Simulation summary

clean Ru(0001) surface, MoCl5 adsorbed on a full inhibitor layer of ethanol (bound by EtOH → C2H5O* + ½ H2; 5.7 per nm²), less one molecule per cell,, 1.57 nm² periodic slab model
functional: r2SCAN+rVV10
remark: the inhibitors move aside, over an unknown barrier
d(Cl_ads–Ru_surf), shortest: 2.38 Å
d(Mo_ads–Ru_surf), shortest: 2.41 Å
height of the precursor Mo atom above the topmost heavy atom of the undisturbed layer: -1.8 Å
net QTAIM (Bader) charge of the adsorbed species: -1.22 e